A surface Mo atom (bonded to 10 Mo, and to 2 C and Ru of the adsorbate; 0.1 Å below the adsorbate-free surface's top heavy atom) beside intact adsorbed tricarbonyl(1,3-cyclohexadiene)ruthenium on bare Mo(110) (coverage 0.89 per nm²) was studied in r²SCAN+rVV10, where its shortest Mo-Mo bond distance equals 2.63 Å, its Mo-Mo bond length (max) equals 3.21 Å, its minimum Mo–C bond distance to the adsorbed species equals 2.17 Å, its maximum Mo–C bond distance to the adsorbate equals 2.18 Å and its molybdenum–ruthenium bond distance to the adsorbate equals 2.74 Å.